Formula	Symmetry	Theory	Remark	Heat of formation [eV atom⁻¹]	measured
hexagonal Ni2Ge (dinickel germanide)	P-62m	DFT (PBEsol)	-	-0.36	Ni2Ge (Pnma): formation enthalpy = -26.3 kcal/mol (298 K)
orthorhombic BeMg4Se3Te2	Imm2	DFT (r2SCAN)	-	-1.13	-
orthorhombic TiTa2Ru	Immm	optB88-vdW	-	-0.34	-
hexagonal ordered LaNiGe0.5Si0.5	P-6m2	PET-OMat-S (machine-learned potential)	-	-0.72	-
hexagonal IrSi2	P-62m	DFT (PBEsol)	-	-0.34	-
tetragonal ordered Ti0.25Hf0.25Zr0.5	P4/mmm	DFT (PBEsol)	-	0.08	-
Hg4S3Te	Amm2	SevenNet-l3i5+D3(BJ) (machine-learned potential)	-	-0.15	-
rhombohedral Y2Pt3Si	R-3m	optB88-vdW	-	-1.12	-
orthorhombic ordered ZnSe0.5Te0.5	Pmmn	r²SCAN+SOC	-	-0.36	-
trigonal AlSbSiSe	P3m1	rev-vdW-DF2	-	-0.31	-
W2CSe2	R-3m	HSE06+D3(BJ)	-	-0.17	-
tetragonal BaNiZnAs2	I-4m2	MS-B86bl	-	-0.59	-
W3MoS2Se6	Pmm2	r²SCAN+D3(BJ)	-	-0.74	-
tetragonal AgAuAl2S4	I-4	N12	-	-0.57	-
tetragonal CoCu2SiSe4	I-42m	DFT (r2SCAN)	not the ground state	-0.36	-
tetragonal BaAu4ZnIn	I-4m2	hybrid DFT (HSE06)	-	-0.43	-